DFT results

DFT-r2SCAN predicts that Rb (space group Fm-3m) has an average DOS within approximately ±0.2 eV of the Fermi level of 0.843 states/eV per atom, a Fermi-surface average of vF of 8.015 10⁵ m/s, an orientationally averaged unscreened plasma frequency of 3.823 eV, a direction-averaged ρλ of 26.51 10⁻¹⁶ Ω m² and an energy relative to the body-centred cubic (bcc) structure of -1.36 meV atom⁻¹. Measurements on Rb (Im-3m) find a plasma energy of 3.65 eV (from optical plasma edge, core polarisation neglected). DFT-PBEsol gives Sc2GaC2 (space group I4/mmm, #139) an average DOS within approximately ±0.2 eV of the Fermi level of 0.412 states/eV per atom, a polycrystalline shear modulus in the Voigt-Reuss-Hill approximation of 92.55 GPa, a Young's modulus (Voigt–Reuss–Hill average) of 225.4 GPa, an elastic constant C11 of 243.6 GPa, an elastic constant C12 of 73.25 GPa and an elastic constant C13 of 56.94 GPa. DFT (LDA) gives AuAg2Pd (space group P-6m2) (on the lattice of AuAg2In) (remark: doubtful) an average DOS within approximately ±0.2 eV of the Fermi level of 0.376 states/eV per atom and a Fermi-surface average of vF of 8.819 10⁵ m/s. WC predicts that Au (space group Fm-3m) has an average DOS within approximately ±0.2 eV of the Fermi level of 0.285 states/eV per atom, a Fermi-surface average of vF of 13.34 10⁵ m/s, an orientationally averaged unscreened plasma frequency of 8.931 eV and a direction-averaged ρλ of 8.360 10⁻¹⁶ Ω m². In the lab, it shows a plasma energy of 9 eV (Drude, interband term separate). DFT-PBEsol predicts that MgAuSn (space group P63mc, #186) (at the lattice parameters of YAuSn) has an average DOS within approximately ±0.2 eV of the Fermi level of 0.485 states/eV per atom, an orientationally averaged unscreened plasma frequency of 6.299 eV, a Drude plasma frequency for light polarized in the basal plane of 5.989 eV, a Drude plasma energy ħω_p along the c axis of 6.877 eV, a direction-averaged ρλ of 11.18 10⁻¹⁶ Ω m² and a resistivity–mean free path product in the basal plane of 12.82 10⁻¹⁶ Ω m². DFT-PBE gives HfTa3Al2C2 (space group P3m1) an average DOS within approximately ±0.2 eV of the Fermi level of 0.321 states/eV per atom. DFT (LDA) predicts that LuPd2Si2 (space group I4/mmm, #139) has an average DOS within approximately ±0.2 eV of the Fermi level of 0.492 states/eV per atom. DFT (LDA) gives AlB2-type NbB2 (-0.5% [0001] uniaxial strain) an average DOS within approximately ±0.2 eV of the Fermi level of 0.330 states/eV per atom and a Fermi-surface average of vF of 8.315 10⁵ m/s.